Relaxed structures from a DFT study of the reaction O-H* + AlH3(NMe3) → O-AlH2(NMe3)* + H2 (first ligand exchange) on α-cristobalite SiO2(101) with 4.9 single silanols per nm²

They can include metastable forms, forms that only their symmetry keeps from distorting, and reference structures, such as a clean host or a free molecule. Many lattices were held, and may come from another functional. Learned potentials proposed many of the starting structures, and made any amorphous part.

A slab (1 Al, 3 C, 26 H, 1 N, 64 O and 32 Si atoms), relaxed in r2SCAN+rVV10 with the first 40 atoms held:
127
Lattice="12.8567 0 0 -2.0524 12.6918 0 0 0 25" pbc="T T F"
H 7.08 2.814 6
H 3.353 5.987 6
H -0.375 9.16 6
H 8.755 12.333 6
H 1.73 0.184 6.474
H 10.859 3.357 6.474
H 7.132 6.53 6.474
H 3.405 9.703 6.474
O 5.86 1.102 7.332
O 2.133 4.275 7.332
O 11.262 7.448 7.332
O 7.535 10.621 7.332
Si 6.589 2.542 7.355
Si 2.862 5.715 7.355
Si -0.866 8.888 7.355
Si 8.264 12.061 7.355
Si 2.254 0.295 7.843
O 9.267 0.518 7.774
Si 11.383 3.467 7.843
O 5.539 3.691 7.774
Si 7.656 6.64 7.843
O 1.812 6.864 7.774
Si 3.929 9.813 7.843
O 10.941 10.037 7.774
O 0 2.816 7.898
O 9.129 5.989 7.898
O 5.402 9.162 7.898
O 1.675 12.335 7.898
Si 5.232 0.017 8.345
O 2.383 1.84 8.29
Si 1.505 3.19 8.345
O 11.512 5.013 8.29
Si 10.634 6.363 8.345
O 7.785 8.186 8.29
Si 6.907 9.536 8.345
O 4.058 11.358 8.29
O 7.806 2.577 8.414
O 4.078 5.75 8.414
O 0.351 8.923 8.414
O 9.481 12.096 8.414
Si 10.777 11.238 8.849
Si 9.108 1.72 8.855
O 10.409 2.677 8.865
Si 5.378 4.893 8.854
O 6.682 5.847 8.866
Si 1.65 8.064 8.853
O 2.954 9.019 8.866
O -0.774 12.19 8.868
O 5.235 0.655 9.83
O 1.531 3.835 9.821
O 10.673 7.007 9.821
O 6.925 10.174 9.827
O 1.45 7.473 10.344
O 10.539 10.662 10.339
O 8.941 1.153 10.361
O 5.188 4.329 10.358
O 0.109 2.131 11.229
O 9.211 5.323 11.207
O 5.474 8.504 11.236
O 1.749 11.676 11.248
Si 4.588 0.399 11.288
Si 0.866 3.567 11.258
Si 9.992 6.743 11.251
Si 6.263 9.92 11.273
O -0.177 4.756 11.596
O 8.965 7.942 11.582
O 5.25 11.122 11.634
O 3.577 1.608 11.658
Si 9.406 1.361 11.901
Si 5.665 4.536 11.893
Si 1.926 7.685 11.879
Si 11.06 10.833 11.861
O -0.33 10.195 12.024
O 7.14 3.927 12.132
O 3.399 7.07 12.118
O 10.883 0.762 12.168
O 9.517 2.928 12.287
O 5.784 6.099 12.285
O 2.042 9.244 12.258
O -1.672 12.392 12.277
O 5.77 0.424 12.392
Si 12.442 1.105 12.377
O 2.022 3.607 12.385
Si 8.685 4.307 12.364
O 11.142 6.756 12.391
Si 4.937 7.473 12.373
O 7.433 9.924 12.395
Si 1.201 10.626 12.367
Si -0.392 5.888 12.736
Si 8.749 9.053 12.742
O 8.353 0.575 12.838
Si 3.345 2.757 12.78
O 4.623 3.748 12.846
O 0.877 6.885 12.826
O 10.027 10.047 12.838
Si 5.034 12.258 12.775
O -0.138 1.791 13.835
O 8.911 5.038 13.81
O 5.124 8.177 13.833
O 1.341 11.273 13.805
H 0.801 1.849 14.082
H 9.818 4.992 14.148
O 2.941 2.132 14.222
O -0.738 5.167 14.159
H 8.668 7.362 14.2
H 6.024 8.172 14.188
O 8.443 8.302 14.157
O 4.783 11.581 14.227
H -0.376 4.284 14.298
H 4.818 10.619 14.297
H 3.523 1.499 14.693
H -0.985 12.137 14.82
H -0.533 9.784 15.005
Al 1.903 11.538 15.412
H 4.206 0.412 15.699
C -0.869 12.231 15.9
H 1.527 0.548 16.137
C -0.34 9.88 16.075
H 2.796 10.432 16.12
H 0.431 9.165 16.369
N 0.136 11.252 16.366
H -1.834 12.05 16.387
H -1.263 9.677 16.629
C 0.349 11.407 17.818
H 0.721 12.413 18.022
H 1.089 10.677 18.152
H -0.59 11.251 18.361

A slab (1 Al, 3 C, 26 H, 1 N, 64 O and 32 Si atoms), relaxed in r2SCAN+rVV10 with the first 40 atoms held:
127
Lattice="12.8567 0 0 -2.0524 12.6918 0 0 0 25" pbc="T T F"
H 7.08 2.814 6
H 3.353 5.987 6
H -0.375 9.16 6
H 8.755 12.333 6
H 1.73 0.184 6.474
H 10.859 3.357 6.474
H 7.132 6.53 6.474
H 3.405 9.703 6.474
O 5.86 1.102 7.332
O 2.133 4.275 7.332
O 11.262 7.448 7.332
O 7.535 10.621 7.332
Si 6.589 2.542 7.355
Si 2.862 5.715 7.355
Si -0.866 8.888 7.355
Si 8.264 12.061 7.355
Si 2.254 0.295 7.843
O 9.267 0.518 7.774
Si 11.383 3.467 7.843
O 5.539 3.691 7.774
Si 7.656 6.64 7.843
O 1.812 6.864 7.774
Si 3.929 9.813 7.843
O 10.941 10.037 7.774
O 0 2.816 7.898
O 9.129 5.989 7.898
O 5.402 9.162 7.898
O 1.675 12.335 7.898
Si 5.232 0.017 8.345
O 2.383 1.84 8.29
Si 1.505 3.19 8.345
O 11.512 5.013 8.29
Si 10.634 6.363 8.345
O 7.785 8.186 8.29
Si 6.907 9.536 8.345
O 4.058 11.358 8.29
O 7.806 2.577 8.414
O 4.078 5.75 8.414
O 0.351 8.923 8.414
O 9.481 12.096 8.414
Si 1.646 8.064 8.845
Si 10.779 11.24 8.845
Si 9.108 1.72 8.852
O 10.409 2.678 8.865
Si 5.378 4.893 8.857
O 6.682 5.847 8.866
O 2.954 9.014 8.869
O -0.773 12.192 8.867
O 5.273 0.655 9.828
O 1.548 3.834 9.823
O 10.654 7.005 9.826
O 6.927 10.138 9.846
O 1.394 7.461 10.321
O 10.559 10.662 10.335
O 8.948 1.136 10.351
O 5.186 4.337 10.363
O 0.139 2.115 11.212
O 1.828 11.632 11.22
Si 4.636 0.369 11.281
Si 0.897 3.545 11.263
O 9.239 5.325 11.253
Si 10.015 6.745 11.282
O 5.519 8.481 11.331
Si 6.313 9.892 11.319
O 3.601 1.558 11.642
O -0.148 4.721 11.623
O 9.002 7.943 11.658
O 5.307 11.106 11.675
Si 1.94 7.633 11.83
Si -1.731 10.843 11.837
Si 9.451 1.347 11.877
Si 5.685 4.514 11.897
O 3.407 6.981 11.959
O -0.266 10.187 11.972
O 10.925 0.73 12.122
O 7.161 3.892 12.091
O 2.092 9.186 12.238
O 9.559 2.913 12.254
O 5.79 6.066 12.338
Si 1.268 10.584 12.331
O -1.593 12.399 12.251
O 5.801 0.398 12.404
Si 12.478 1.084 12.357
O 2.056 3.562 12.392
Si 8.7 4.276 12.372
O 11.2 6.751 12.386
Si 4.903 7.417 12.394
O 7.496 9.915 12.427
Si -0.357 5.865 12.749
O 8.412 0.567 12.836
Si 3.379 2.706 12.763
O 4.654 3.694 12.84
O 0.927 6.848 12.826
Si 8.839 9.085 12.801
O 10.111 10.083 12.841
Si 5.084 12.265 12.786
O -0.138 1.767 13.822
O 1.429 11.218 13.783
O 8.849 4.935 13.851
O 4.989 8.021 13.896
H 0.785 1.766 14.123
O 3.007 2.033 14.201
H 9.749 5.058 14.18
O -0.684 5.179 14.19
H -0.387 4.269 14.315
H 4.249 8.529 14.265
O 8.751 8.452 14.29
H -0.316 9.029 14.319
O 4.786 11.634 14.255
H 8.152 7.71 14.418
H 3.539 1.288 14.505
H 5.465 11.078 14.65
H -0.915 11.243 15.022
H 0.713 8.006 15.349
C -0.09 8.743 15.348
H 2.993 9.432 15.344
Al 2.037 10.728 15.336
H -0.992 8.31 15.794
N 0.335 9.94 16.111
C -0.74 10.958 16.06
H 2.288 11.955 16.321
H -1.664 10.55 16.484
H -0.429 11.837 16.628
H 1.391 8.814 17.541
C 0.597 9.562 17.515
H -0.308 9.145 17.972
H 0.915 10.444 18.072

A slab (1 Al, 3 C, 26 H, 1 N, 64 O and 32 Si atoms), relaxed in r2SCAN+rVV10 with the first 40 atoms held:
127
Lattice="12.8567 0 0 -2.0524 12.6918 0 0 0 25" pbc="T T F"
H 7.08 2.814 6
H 3.353 5.987 6
H -0.375 9.16 6
H 8.755 12.333 6
H 1.73 0.184 6.474
H 10.859 3.357 6.474
H 7.132 6.53 6.474
H 3.405 9.703 6.474
O 5.86 1.102 7.332
O 2.133 4.275 7.332
O 11.262 7.448 7.332
O 7.535 10.621 7.332
Si 6.589 2.542 7.355
Si 2.862 5.715 7.355
Si -0.866 8.888 7.355
Si 8.264 12.061 7.355
Si 2.254 0.295 7.843
O 9.267 0.518 7.774
Si 11.383 3.467 7.843
O 5.539 3.691 7.774
Si 7.656 6.64 7.843
O 1.812 6.864 7.774
Si 3.929 9.813 7.843
O 10.941 10.037 7.774
O 0 2.816 7.898
O 9.129 5.989 7.898
O 5.402 9.162 7.898
O 1.675 12.335 7.898
Si 5.232 0.017 8.345
O 2.383 1.84 8.29
Si 1.505 3.19 8.345
O 11.512 5.013 8.29
Si 10.634 6.363 8.345
O 7.785 8.186 8.29
Si 6.907 9.536 8.345
O 4.058 11.358 8.29
O 7.806 2.577 8.414
O 4.078 5.75 8.414
O 0.351 8.923 8.414
O 9.481 12.096 8.414
Si 10.778 11.239 8.842
Si 9.109 1.719 8.852
O 10.408 2.678 8.866
Si 5.377 4.892 8.857
O 6.682 5.847 8.866
Si 1.648 8.064 8.85
O 2.954 9.016 8.867
O -0.773 12.192 8.868
O 5.256 0.654 9.832
O 1.545 3.847 9.814
O 10.648 7.003 9.828
O 6.936 10.157 9.834
O 1.424 7.477 10.338
O 10.547 10.654 10.327
O 8.952 1.13 10.35
O 5.186 4.324 10.359
O 0.144 2.127 11.203
O 1.841 11.619 11.238
Si 4.638 0.361 11.294
Si 0.9 3.56 11.257
O 9.241 5.338 11.279
Si 10.022 6.756 11.293
O 5.531 8.483 11.3
Si 6.32 9.897 11.3
O -0.142 4.735 11.624
O 3.6 1.537 11.689
O 9.013 7.957 11.671
O 5.29 11.095 11.651
Si -1.729 10.836 11.822
Si 9.464 1.349 11.872
Si 5.693 4.492 11.891
Si 1.964 7.645 11.854
O -0.269 10.169 11.944
O 3.437 7.004 11.991
O 10.936 0.729 12.123
O 7.17 3.869 12.078
O 9.573 2.913 12.243
O -1.582 12.399 12.22
Si 12.492 1.086 12.341
O 5.804 6.046 12.324
O 2.103 9.196 12.277
Si 1.253 10.577 12.342
O 5.823 0.389 12.399
O 2.069 3.575 12.37
Si 8.703 4.27 12.379
O 11.214 6.766 12.387
Si 4.952 7.414 12.379
O 7.5 9.937 12.404
O 8.423 0.569 12.838
Si 3.374 2.711 12.785
O 4.668 3.679 12.846
Si -0.345 5.879 12.754
O 0.945 6.853 12.835
Si 8.834 9.108 12.803
O 10.116 10.096 12.844
Si 5.109 12.251 12.765
O -0.111 1.754 13.812
O 1.336 11.231 13.783
O 8.831 4.891 13.872
O 5.125 8.004 13.883
H 0.825 1.824 14.068
H 4.807 8.894 14.078
O 2.944 2.107 14.232
H 9.723 5.084 14.19
O -0.684 5.184 14.189
O 4.913 11.493 14.196
H -0.376 4.279 14.316
O 8.713 8.503 14.3
H 7.958 7.931 14.474
H 3.482 1.443 14.701
H -0.615 9.593 14.742
H -1.098 11.96 14.671
H 5.258 11.912 14.988
Al 1.716 11.381 15.453
H 4 0.239 15.844
C -0.52 9.626 15.828
C -1.082 11.977 15.76
H 1.264 0.279 16.099
H 0.229 8.9 16.149
H 2.638 10.283 16.144
H 10.776 11.738 16.141
N -0.095 10.985 16.245
H -1.49 9.381 16.273
C -0.008 11.045 17.718
H 0.324 12.041 18.019
H 0.714 10.306 18.067
H -0.988 10.84 18.164

A slab (1 Al, 3 C, 26 H, 1 N, 64 O and 32 Si atoms), relaxed in r2SCAN+rVV10 with the first 40 atoms held:
127
Lattice="12.8567 0 0 -2.0524 12.6918 0 0 0 25" pbc="T T F"
H 7.08 2.814 6
H 3.353 5.987 6
H -0.375 9.16 6
H 8.755 12.333 6
H 1.73 0.184 6.474
H 10.859 3.357 6.474
H 7.132 6.53 6.474
H 3.405 9.703 6.474
O 5.86 1.102 7.332
O 2.133 4.275 7.332
O 11.262 7.448 7.332
O 7.535 10.621 7.332
Si 6.589 2.542 7.355
Si 2.862 5.715 7.355
Si -0.866 8.888 7.355
Si 8.264 12.061 7.355
Si 2.254 0.294 7.843
O 9.266 0.518 7.774
Si 11.383 3.467 7.843
O 5.539 3.691 7.774
Si 7.656 6.64 7.843
O 1.812 6.864 7.774
Si 3.929 9.813 7.843
O 10.942 10.037 7.774
O 0 2.816 7.898
O 9.129 5.989 7.898
O 5.402 9.162 7.898
O 1.675 12.335 7.898
Si 5.232 0.017 8.345
O 2.383 1.84 8.29
Si 1.505 3.19 8.345
O 11.512 5.013 8.29
Si 10.634 6.363 8.345
O 7.785 8.186 8.29
Si 6.907 9.536 8.345
O 4.058 11.358 8.29
O 7.806 2.577 8.414
O 4.078 5.75 8.414
O 0.351 8.923 8.414
O 9.48 12.096 8.414
Si 10.778 11.239 8.843
Si 9.109 1.719 8.852
O 10.409 2.678 8.866
Si 5.377 4.892 8.857
O 6.681 5.847 8.867
Si 1.648 8.064 8.85
O 2.955 9.016 8.867
O -0.774 12.192 8.868
O 5.259 0.658 9.829
O 1.545 3.845 9.816
O 10.649 7.004 9.827
O 6.934 10.156 9.835
O 1.423 7.476 10.337
O 10.549 10.655 10.329
O 8.953 1.13 10.351
O 5.184 4.324 10.359
O 0.146 2.125 11.208
O 1.848 11.615 11.226
Si 4.64 0.36 11.29
Si 0.903 3.558 11.26
O 9.244 5.335 11.276
Si 10.023 6.755 11.291
O 5.536 8.48 11.303
Si 6.322 9.896 11.302
O -0.139 4.733 11.63
O 3.599 1.532 11.688
O 9.013 7.954 11.671
O 5.291 11.091 11.658
Si -1.725 10.834 11.823
Si 9.465 1.348 11.873
Si 5.694 4.489 11.89
Si 1.966 7.643 11.852
O -0.263 10.17 11.941
O 3.439 7 11.988
O 10.937 0.728 12.123
O 7.171 3.867 12.072
O 9.574 2.912 12.245
O -1.581 12.396 12.224
Si 12.493 1.083 12.345
O 5.805 6.042 12.325
O 2.108 9.195 12.273
Si 1.262 10.577 12.332
O 5.825 0.391 12.394
O 2.072 3.571 12.373
Si 8.703 4.269 12.376
O 11.215 6.766 12.385
Si 4.953 7.411 12.38
O 7.505 9.937 12.403
O 8.424 0.569 12.839
Si 3.377 2.705 12.785
O 4.671 3.672 12.845
Si -0.343 5.88 12.756
O 0.947 6.854 12.836
Si 8.838 9.106 12.803
O 10.123 10.09 12.844
Si 5.108 12.252 12.766
O -0.11 1.748 13.816
O 1.355 11.238 13.77
O 8.828 4.893 13.869
O 5.123 7.998 13.885
H 0.826 1.819 14.073
H 4.801 8.886 14.083
O 2.951 2.098 14.233
H 9.719 5.085 14.189
O -0.684 5.192 14.194
O 4.907 11.5 14.2
H -0.372 4.29 14.326
O 8.717 8.498 14.3
H 7.964 7.923 14.471
H 3.492 1.433 14.698
H -0.586 9.603 14.702
H -1.054 11.968 14.68
H 5.223 11.933 14.995
Al 1.756 11.368 15.437
H 4.04 0.223 15.838
C -0.482 9.611 15.787
C -1.032 11.966 15.769
H 1.32 0.261 16.125
H 0.267 8.875 16.085
H 2.681 10.263 16.112
H -1.449 9.36 16.236
N -0.049 10.959 16.233
H 10.826 11.726 16.15
C 0.045 10.989 17.706
H 0.768 10.24 18.034
H 0.381 11.977 18.026
H -0.932 10.776 18.153

A slab (1 Al, 3 C, 26 H, 1 N, 64 O and 32 Si atoms), relaxed in r2SCAN+rVV10 with the first 40 atoms held:
127
Lattice="12.8567 0 0 -2.0524 12.6918 0 0 0 25" pbc="T T F"
H 7.08 2.814 6
H 3.353 5.987 6
H -0.375 9.16 6
H 8.755 12.333 6
H 1.73 0.184 6.474
H 10.859 3.357 6.474
H 7.132 6.53 6.474
H 3.405 9.703 6.474
O 5.86 1.102 7.332
O 2.133 4.275 7.332
O 11.262 7.448 7.332
O 7.535 10.621 7.332
Si 6.589 2.542 7.355
Si 2.862 5.715 7.355
Si -0.866 8.888 7.355
Si 8.264 12.061 7.355
Si 2.254 0.295 7.843
O 9.267 0.518 7.774
Si 11.383 3.467 7.843
O 5.539 3.691 7.774
Si 7.656 6.64 7.843
O 1.812 6.864 7.774
Si 3.929 9.813 7.843
O 10.941 10.037 7.774
O 0 2.816 7.898
O 9.129 5.989 7.898
O 5.402 9.162 7.898
O 1.675 12.335 7.898
Si 5.232 0.017 8.345
O 2.383 1.84 8.29
Si 1.505 3.19 8.345
O 11.512 5.013 8.29
Si 10.634 6.363 8.345
O 7.785 8.186 8.29
Si 6.907 9.536 8.345
O 4.058 11.358 8.29
O 7.806 2.577 8.414
O 4.078 5.75 8.414
O 0.351 8.923 8.414
O 9.481 12.096 8.414
Si 9.109 1.721 8.844
Si 10.776 11.237 8.849
O 10.408 2.68 8.865
Si 5.38 4.892 8.852
O 6.681 5.85 8.865
Si 1.65 8.065 8.857
O 2.954 9.02 8.867
O -0.772 12.188 8.868
O 5.24 0.636 9.836
O 1.554 3.834 9.823
O 10.675 7.013 9.819
O 6.897 10.168 9.835
O 8.943 1.134 10.337
O 5.214 4.3 10.349
O 10.522 10.663 10.335
O 1.45 7.487 10.353
O 0.167 2.116 11.226
O 9.209 5.351 11.215
Si 4.641 0.398 11.313
Si 0.904 3.557 11.267
Si 10.008 6.76 11.258
O 5.502 8.53 11.335
Si 6.287 9.945 11.314
O 1.843 11.659 11.373
O -0.15 4.731 11.608
O 8.994 7.96 11.61
O 3.605 1.592 11.663
O 5.293 11.155 11.704
Si 9.471 1.369 11.846
Si 11.091 10.823 11.841
Si 5.705 4.524 11.876
Si 1.948 7.662 11.888
O -0.3 10.162 11.914
O 10.935 0.741 12.091
O 7.177 3.903 12.141
O 3.421 7.032 12.075
O 9.593 2.94 12.205
O 5.818 6.087 12.244
Si 8.728 4.295 12.347
O 2.058 9.214 12.312
O -1.608 12.381 12.25
O 5.837 0.483 12.396
Si 12.488 1.076 12.355
O 2.062 3.596 12.399
O 11.169 6.744 12.384
Si 4.946 7.443 12.408
O 7.491 9.972 12.394
Si 1.187 10.575 12.392
Si -0.374 5.871 12.74
O 8.429 0.635 12.829
Si 3.387 2.747 12.777
O 4.669 3.735 12.841
O 0.908 6.847 12.831
Si 8.788 9.083 12.762
O 10.081 10.053 12.843
Si 5.103 12.313 12.822
O -0.16 1.757 13.825
O 8.968 4.943 13.83
O 5.036 8.017 13.918
O 1.065 11.157 13.892
H 9.897 4.967 14.11
H 0.738 1.694 14.182
O 3.056 2.109 14.239
H 6.935 2.141 14.229
O -0.752 5.148 14.156
H 5.89 8.332 14.236
O 8.457 8.371 14.185
H -0.365 4.278 14.312
H 8.748 7.46 14.302
H 1.766 11.655 14.338
O 4.908 11.769 14.304
H 3.617 1.394 14.582
H 8.816 0.937 15.232
C 6.641 2.442 15.234
H 5.565 2.615 15.257
H 4.631 0.091 15.376
H 7.163 3.371 15.49
Al 4.098 12.302 15.733
C 8.469 1.203 16.23
N 6.995 1.376 16.205
H 8.946 2.136 16.549
H 8.726 0.404 16.929
H 4.308 11.439 17.043
C 6.521 1.771 17.55
H 5.434 1.867 17.536
H 6.963 2.732 17.833
H 6.806 1.007 18.273
